First-principles data

When outward diffusion of O at the Si-terminated tetragonal WSi2(112) surface (the most weakly bound atom of an adsorbed layer of 9.7 O atoms/nm² (8 per cell), with the others left on the surface, from its most stable site up to 2.15 Å deep to that on the surface) is calculated with rev-vdW-DF2 (remark: not checked against measurements; the layer reconstructs the surface, and other reconstructions may be lower; metastable, as a structure with another adatom moved lies lower), the energy barrier for the entire pathway, neglecting zero-point vibrational energy is 0.15 eV, the zero-point energy (ZPE) contribution to the activation barrier is -0.03 eV and the pre-exponential factor k0 of the rate coefficient at 300 °C is 8.3e+12 s⁻¹.

When outward hydrogen transport at the (100)-oriented rhodium surface (1.7 H/nm², most stable site at 2.15–4.3 Å depth → most stable site at depth ≤ 2.15 Å) is calculated with rev-vdW-DF2, the energy barrier for the entire pathway, neglecting zero-point vibrational energy is 0.46 eV, the zero-point energy (ZPE) contribution to the activation barrier is 0.08 eV and the pre-exponential factor k0 of the rate coefficient at 300 °C is 6.1e+12 s⁻¹.

When the etch step (*O)3Si(OH) + HF(g) + NH3(g) → (*O)2SiF(OH) + *OH + NH3(g) (HF breaking the Si-O back bond, with NH3 as the proton's relay) on α-quartz SiO2(10-10) with 7.6 vicinal silanols per nm² (simulation cell of 1.31 nm²) is calculated with HSE06-D3(BJ)//r2SCAN+rVV10 with a CCSD(T) cluster correction (remark: r2SCAN+rVV10 missed its lab check on barriers; a better way to the gas may need less), the ΔE_overall (maximum of later-state minus earlier-state energy, incl. desorption) is 1.64 eV.

When the etch step *Al + *OH + HF(g) + NH3(g) → *Al-F + H2O(g) + NH3(g) (HF turning OH into H2O, with NH3 as the proton's relay) on hydroxylated α-Al2O3(0001) slab bearing 15.3 bridge-bonded OH per nm² (surface area of 1.37 nm² per cell) is calculated with RPBE//r2SCAN+rVV10 (remark: not checked against measurements; a better way to the gas may need less; a lower path may exist; a surface atom is also pulled from its site), the max_(i<j) (Ej − Ei) along the reaction path, including desorption is 1.88 eV.

We ran rev-vdW-DF2 on N diffusion into the Ru(0001) surface (θ_N = 5.2 nm⁻² (3 atoms/cell), least-bound adatom, IS: lowest on-surface minimum, FS: lowest subsurface minimum at depth ≤ 2.15 Å, rest of the adlayer still adsorbed) (remark: not checked against measurements) and found that its energy barrier for the entire pathway, neglecting zero-point vibrational energy is 2.73 eV, its zero-point energy (ZPE) contribution to the activation barrier is -0.01 eV and its pre-exponential factor k0 of the rate coefficient at 300 °C is 7.1e+12 s⁻¹.

We ran rev-vdW-DF2//r2SCAN+rVV10 on the reaction O-H* + Ta(NtBu)(NEt2)3 → O-Ta(NtBu)(NEt2)2* + HNEt2 (first ligand exchange) on amorphous InGaZnO4 with a surface OH concentration of 6.9 per nm² (A = 1.16 nm² per surface cell) (remark: r2SCAN+rVV10 missed its lab check on barriers; crowded by its periodic images; includes a rearrangement after desorption; one patch of a glass that a learned potential made) and found that its ΔE‡_overall, largest rise from any state to a subsequent one, desorption step included is 0.22 eV.

We ran HSE06-D3(BJ)//r2SCAN+rVV10 on the etch step *HfCl2 + *O + HF(g) + HF(g) → *HfCl2-F + *O-H + HF(g) (HF splitting its H-F bond over HfCl2 and O, with a second HF as the proton's relay) on chlorinated monoclinic HfO2 (-111) slab, with terminal Cl at 2.3 per nm² and bridging Cl at 6.9 per nm² (at a site where one Hf atom starts bonded to O at 1.98, O at 2.03, O at 2.06, O at 2.17, O at 2.31, Cl at 2.42, Cl at 2.73 Å, 1.31 nm² cell) (remark: not checked against measurements; a better way to the gas may need less; a higher saddle may lie on the way; includes the strain of a crowded layer) and found that its max_(i<j) (Ej − Ei) along the reaction path, including desorption is 1.54 eV.

When the etch step *Zr + *OH + HI(g) → *Zr-I + H2O(g) (HI turning OH into H2O) on hydroxylated m-ZrO2(-111) [4.5 bridging OH nm⁻²] (surface area of 1.33 nm² per cell) is calculated with ωB97M-V//r2SCAN+rVV10 (remark: not checked against measurements; no saddle was found; the barrier from the intact adsorbed state is unknown), the max_(i<j) (Ej − Ei) along the reaction path, including desorption is 0.83 eV.

We ran BEEF-vdW on rescaled rev-vdW-DF2 geometries on Cl ingress at the Al-terminated (100) face of RuAl (1.4 Cl atoms/nm², from the lowest-energy site within 2.15 Å below the surface to the lowest-energy site at a depth of 2.15–4.3 Å) (remark: not checked against measurements; a host atom moved far off its site; the saddle leads to a state with a displaced host atom) and found that its energy barrier for the entire pathway, neglecting zero-point vibrational energy is 1.35 eV.

We ran HSE06-D3(BJ)//r2SCAN+rVV10 on the reaction N-H* + Hf(NEtMe)4 → N-Hf(NEtMe)3* + HNEtMe (first ligand exchange) on Si(100)-(2×1), with one NH2 and one H on each dimer, and every NH2 on the same side of the row (1.18 nm² cell) (remark: r2SCAN+rVV10 missed its lab check on barriers) and found that its ΔE‡_overall, largest rise from any state to a subsequent one, desorption step included is 0.39 eV.

When the ligand transfer F* + SiCl4 → Cl* + SiFCl3, which hands Cl to a top Al atom (originally bonded to 6 F; already with 2 Cl in place of as many F) on α-AlF3(01-12) at its sixfold-coordinated site (surface area of 1.92 nm² per cell) is calculated with HSE06-D3(BJ)//r2SCAN+rVV10 (remark: r2SCAN+rVV10 missed its lab check on barriers; other bonds change too; the ligand ends on another atom; the products lie above the transition state; the saddle covers only part of the step), the max_(i<j) (Ej − Ei) along the reaction path, including desorption is 1.22 eV.

We ran RPBE//r2SCAN+rVV10 on the reaction O-H* + Hf(NMe2)4 → O-Hf(NMe2)3* + HNMe2 (first ligand exchange) on Si0.5Ge0.5(100), with OH on each dimer's Si and H on its Ge, on alternate sides of the row (A = 1.22 nm² per surface cell) (remark: r2SCAN+rVV10 missed its lab check on barriers; no saddle was found; one random arrangement of the alloy) and found that its ΔE‡_overall, largest rise from any state to a subsequent one, desorption step included is 0.00 eV.